DFT results

PBEsol ΔSCF on r2SCAN+rVV10 geometries gives a surface O atom (bonded to Si, and to Hf of the adsorbate; 0.1 Å below the adsorbate-free surface's top heavy atom) beside the adsorbed product of the step O-H* + HfCl4 → O-HfCl3* + HCl on fully OH-functionalized Si(111), one OH per top-layer atom (adsorbed at an areal density of 0.87/nm²) (remark: its lab check passed, but had no case like this; an idealized termination; the product may have lower forms) a core-level O 1s binding energy (from the vacuum level of the adsorbate-free surface, calibrated to one measured line) of 534.98 eV.